Ag3BiSb2S6 in P-1 by r2SCAN meta-GGA -> electron mass (at 9° from the normal to the ab plane) 0.33 m_e, electron mass (at 21° from [110]) 1.0 m_e, electron mass (at 17° from [1−10]) 1.7 m_e
C6H6N2O8U in Pc by r2SCAN+rVV10 -> calculated least direct gap with spin-orbit coupling 2.14 eV
PdAu5Zn4 in P4/mmm by r2SCAN meta-GGA -> absorption of a small sphere in water (400 to 700 nm) 19 μm²/μm³, absorption of a small sphere in water (700 to 1350 nm) 2.1 μm²/μm³
MgGaVO4 in P41 by r2SCAN+U -> quadrupole coupling size (Ga) 9.13 MHz, highest NQR line (Ga) 5.17 MHz, field gradient Vzz (V) -8.36 ×10²¹ V/m², field gradient's asymmetry (V) 0.12, quadrupole coupling size (V) 10.5 MHz, highest NQR line (V) 2.25 MHz